Calculated properties

Q: What does PET-OMAD-S (machine-learned potential) give for monoclinic Sn$_2$GeSi$_3$N$_8$ (Pm) (shear strain of +1.5% between the [010] and [100] directions)?
A: The strain energy per atom is 0.401 meV per atom and the shear stress τ is 0.697 GPa.